DFT results

MgAu₂F₈ in C2/m, S at the F position (site 1 of 3), 1 in 24 / DD-r²SCANH / computed maximum gap around the Fermi energy: 4.348 eV / computed occupied-unoccupied gap: 4.348 eV / total magnetization of the cell: 1 μB / maximum site-projected spin moment: 0.635 μB
CaPdCuGa2 in I-4m2 / r²SCAN+SOC / ΔH_f: -0.5 eV per atom
Ca₂Cu₂Si (0 1 0) surface in C2/c, 11.0 Å film / vdW-DF2 (remark: doubtful: it includes the strain energy of another functional's geometry) / surface energy σ: 0.8 J m-2
Ba₃V₄O₁₃ in C2/c / r²SCAN+D3(BJ) / computed maximum gap around the Fermi energy: 3.485 eV / computed occupied-unoccupied gap: 3.485 eV
KLiCdO2 in C2/m / HSE / computed VBM–CBM gap: 2.6 eV
MnPd9Ga2 in P4/mmm, neutral Mn-on-Pd antisite (site 2 of 4), 48-atom cell / r²SCAN+rVV10 (remark: not the ground state) / D(E) averaged from about 0.4 eV below to about 0.4 eV above E_F: 0.659 states/eV per atom / spin polarization around the Fermi energy: 1.68 % / total magnetization of the cell: 23.11 μB / maximum site-projected spin moment: 4.197 μB
Mg₄NiB₁₅ in Cm, close pair / mBEEF (remark: doubtful: it includes the strain energy of another functional's geometry) / pair interaction energy E_int (negative values indicate attraction): -1.143 eV
Heusler Co₂FeSi, Ge at the Co position, 1 in 16 / PBEsol+DMFT / maximum long-time d-shell magnetic moment in the paramagnetic phase: 2.489 μB / largest equal-time local magnetic moment of any d shell: 2.699 μB